With r²SCAN, we obtain for the (0001) surface plane of D019 WIr$_{3}$ [P6$_{3}$/mmc, hexagonal] (thickness t = 6.6 Å) a WF of 5.45 eV. With GGA-PBEsol, we obtain for a Ni dopant on a B site in calcite-type scandium borate (site fraction 1/8) a total spin magnetic moment of the cell of 2.999 μ_B and a maximum local spin moment of 1.693 μ_B. With SevenNet-0 (machine-learned potential), we obtain for trigonal CrMoN$_{2}$ [P3m1, trigonal] an E$_{f}$ of -0.42 eV atom⁻¹. With r²SCAN, we obtain for the (100) surface plane of tetragonal WRuO$_{4}$ [P-42$_{1}$m, tetragonal] (thickness t = 9.5 Å) a calculated energy gap of 0.22 eV.